First-principles data

Q: What does PBEsol give for the tetragonal (P42/nmc) phase of Hf0.5Zr0.5O2 doped with Ga on 6.25% of cation sites, with 1.56% of the O sites vacant for charge compensation (in-plane cell vectors of the polar phase's (111) plane scaled by 0% biaxial strain, own orientation of lowest energy, one special quasi-random Hf15Zr15Ga2O63 cell) (remark: not checked against measurements; the tetragonal cell is distorted, and is tetragonal only on average)?
A: The calculated band gap (counting any defect levels) is 4.2 eV.

Q: What does DD-PBE0 on r2SCAN+rVV10 geometries give for rutile-type TiO2 with 2 substitutional Al on the Ti sublattice and 1 vacancy on the O sublattice per 16-formula-unit cell ((101) epilayer commensurately strained on SnO2, most stable atomic arrangement identified, sp. gr. P1) (remark: not checked against measurements; the rutile cell can't hold a distortion that may lower it; for one orientation of the dopants)?
A: The calculated band gap is 3.6 eV.

Task: estimate the PBEsol result for Mg-substituted m-phase HfO2 (P21/c) with a Mg cation fraction of 3.12% and a compensating O-vacancy fraction of 1.56% (in-plane cell vectors of the polar phase's (001) plane scaled by 0% biaxial strain, own orientation of lowest energy, one special quasi-random Hf31MgO63 cell) (remark: not checked against measurements).
Answer: calculated band gap (counting any defect levels) 4.0 eV

Q: What does HSE06 on r2SCAN+rVV10 geometries give for the nonpolar orthorhombic Pbcn polymorph of Hf0.5Zr0.5O2 at an Ce cation fraction of 3.12% (no applied stress, one SQS realization with cell contents Zr16Hf15CeO64) (remark: not checked against measurements)?
A: The calculated band gap (counting any defect levels) is 4.2 eV.

Task: estimate the HSE06 on r2SCAN+rVV10 geometries result for polar orthorhombic (Pca21) HfO2 with Sr on 3.12% of the cation sites and compensating vacancies on 1.56% of the O sites ((111) film at +2% biaxial strain, one quasi-random Hf31SrO63 cell, uniform polarization reversal with the polar and spacer layers swapping roles) (remark: another path to the same state is lower).
Answer: calculated band gap (at the transition state) 5.4 eV

Task: estimate the HSE06 on r2SCAN+rVV10 geometries result for wurtzite ZnO co-doped with Na (25% of cation sites) and Ga (25% of cation sites) (no applied stress, one quasirandom Zn24Na12Ga12O48 supercell, single-domain homogeneous reversal by way of the h-BN-type structure).
Answer: calculated band gap (at the transition state) 1.9 eV

Task: estimate the HSE06 on r2SCAN+rVV10 geometries result for zinc blende GaN doped with 4.17% La on the cation sites (no applied stress, one SQS realization with cell contents Ga46La2N48) (remark: this method missed its lab check).
Answer: calculated band gap (counting any defect levels) 3.0 eV

Q: What does HSE06 on r2SCAN+rVV10 geometries give for wurtzite AlN with Sc on 25% of the cation sites, with the dopants confined to every second basal plane (stress-free, Al36Sc12N48 cell, lowest unconstrained path found for polarization reversal in 48 formula units)?
A: The calculated band gap (at the transition state) is 4.2 eV.

Task: estimate the LDA result for polar orthorhombic (Pca21) HfO2 with Ca on 3.12% of the cation sites and compensating vacancies on 1.56% of the O sites ((001) film at -1% biaxial strain, one quasi-random Hf31CaO63 cell) (remark: not checked against measurements).
Answer: calculated band gap (counting any defect levels) 3.6 eV

Task: estimate the PBEsol result for antipolar orthorhombic (Pbca) Hf0.5Zr0.5O2 doped with 18.8 cat.% Al, charge-compensated by oxygen vacancies on 4.69% of the O sites (no applied stress, one SQS realization with cell contents Hf13Zr13Al6O61) (remark: not checked against measurements).
Answer: calculated band gap (counting any defect levels) 3.6 eV

Q: What does HSE06 on r2SCAN+rVV10 geometries give for a bilayer of α-In2Se3-type Ga2S3 (fourfold side down) on α-In2Se3-type Ga2S3 (fourfold side up) in AcBbA CbBaC stacking (stacking sequence read from the bottom up, capital letters denote anions) (remark: not checked against measurements)?
A: The calculated band gap is 2.6 eV.

Q: What does HSE06 on r2SCAN+rVV10 geometries give for polar orthorhombic (Pca21) Hf0.5Zr0.5O2 with Al on 6.25% of the cation sites and compensating vacancies on 1.56% of the O sites ((111) film at -1% biaxial strain, one quasi-random Hf15Zr15Al2O63 cell, lowest unconstrained path found for polarization reversal in 32 formula units)?
A: The calculated band gap (at the transition state) is 5.1 eV.

Q: What does HSE06 on r2SCAN+rVV10 geometries give for polar orthorhombic (Pca21) HfO2 ((101) film at +2% biaxial strain, lowest unconstrained path found for polarization reversal in 32 formula units)?
A: The calculated band gap (at the transition state) is 6.0 eV.

Task: estimate the HSE06 on r2SCAN+rVV10 geometries result for layered hexagonal phase of GaN containing magnesium at 16.7% and titanium at 16.7% of the cation sites, constrained to stay flat (no applied stress, one SQS realization with cell contents Ga32Mg8Ti8N48) (remark: this method missed its lab check).
Answer: calculated band gap (counting any defect levels) 2.1 eV

Q: What does HSE06 on r2SCAN+rVV10 geometries give for sub-stoichiometric tetragonal Hf0.5Zr0.5O2 (P42/nmc) with 3.12% uncompensated vacancies on O sites (in-plane cell vectors of the polar phase's (111) plane scaled by +2% biaxial strain, own orientation of lowest energy, one special quasi-random Hf16Zr16O62 cell) (remark: not checked against measurements; the tetragonal cell is distorted, and is tetragonal only on average)?
A: The calculated band gap (counting any defect levels) is 1.9 eV.

Q: What does r2SCAN+rVV10 give for the 180° DW on (31-40) in wurtzite-type AlP (IDB* structure, kink-kink separation 3.5 cells, kink-mediated wall motion using the existing kinks, ε_biax = -3% (⊥ polar axis)) (remark: not checked against measurements; small changes of the gap are unreliable)?
A: The calculated band gap (of a single domain, on the supercell's k-mesh) is 2.1 eV, the calculated band gap (with the walls, on the supercell's k-mesh) is 2.1 eV, the valence band edge relative to a single domain's is -0.03 eV and the conduction band edge relative to a single domain's is 0.01 eV.